HfSc$_{2}$ZnO$_{6}$ [R-3] | GW (G₀W₀@PBEsol) | calculated energy band gap 6.32 eV
RhCo$_{2}$Fe [I-4m2], at 4 GPa | DFT (r2SCAN) | wavenumber of the lowest-lying optical phonon at the Brillouin zone centre (negative if imaginary) 176.1 1/cm